Simulation summary

Calculations on intermetallic CoRu5Sn6 in C2/m with BEEF-vdW yield an average DOS within approximately ±0.4 eV of the Fermi level of 1.016 states/eV per atom, an electron spin polarization in an energy window around E_F of -31.35 % and a largest local spin magnetic moment μ_spin of 1.338 Bohr magnetons.
With OFR2, we obtain for Sr3Cu2Fe2O5S2 in I4/mmm an average DOS within approximately ±0.4 eV of the Fermi level of 0.332 states/eV per atom, an electron spin polarization in an energy window around E_F of -20.32 % and a largest local spin magnetic moment μ_spin of 3.486 Bohr magnetons.
Calculations on tungsten titanium iridium oxide (WTi2IrO8) in Cmm2 with BEEF-vdW yield an average DOS within approximately ±0.4 eV of the Fermi level of 0.256 states/eV per atom.
Calculations on aluminum yttrium nitride (Al9Y3N2) in P-3m1 with MS-B86bl yield an average DOS within approximately ±0.4 eV of the Fermi level of 0.439 states/eV per atom.
With DFT (LDA), we obtain for intermetallic V12Cu3Ni in I4/mmm (fixed Ti12Cu3Ni cell) an average DOS within approximately ±0.4 eV of the Fermi level of 1.671 states/eV per atom.
Calculations on V2Sn3S6Se4 in P3m1 (uniaxial strain ∥ [11-20]: +3%) with SCAN+rVV10 (remark: doubtful: the cells may differ in a second way, such as a distortion that only some of them made, so their differences needn't come from the stated change) yield an average DOS within approximately ±0.4 eV of the Fermi level of 0.237 states/eV per atom.
With rev-vdW-DF2, we obtain for InSb4Te7 in P-3m1 (under biaxial strain of -1.6% in the (0001) plane) an average DOS within approximately ±0.4 eV of the Fermi level of 0.269 states/eV per atom, an E_strained − E_unstrained of 2.734 meV atom⁻¹ and a mean in-plane stress (negative in compression) of -0.974 GPa.
With optB88-vdW, we obtain for Ni5AuCu4Bi2 in Cm an average DOS within approximately ±0.4 eV of the Fermi level of 0.613 states/eV per atom.
Calculations on Ti4CoNi8Al3 in P4/mmm (at 8 GPa) with DFT (r2SCAN) yield an average DOS within approximately ±0.4 eV of the Fermi level of 0.737 states/eV per atom, an electron spin polarization in an energy window around E_F of -1.97 % and a largest local spin magnetic moment μ_spin of 2.004 Bohr magnetons.
With vdW-DF2, we obtain for molybdenum titanium platinum selenide (Mo2TiPtSe8) in P2/m (under 2 GPa pressure) an average DOS within approximately ±0.4 eV of the Fermi level of 0.659 states/eV per atom.
Calculations on manganese rhodium tungsten oxide (MnRh2WO8) in Cmmm (under biaxial strain of -3.6% in the (100) plane) with DFT (LDA) yield an average DOS within approximately ±0.4 eV of the Fermi level of 0.447 states/eV per atom, an electron spin polarization in an energy window around E_F of 7.00 % and a largest local spin magnetic moment μ_spin of 2.251 Bohr magnetons.
Calculations on Hg4Sn4S2Te5Se in P2/m with v2-sregTM yield an average DOS within approximately ±0.4 eV of the Fermi level of 0.343 states/eV per atom.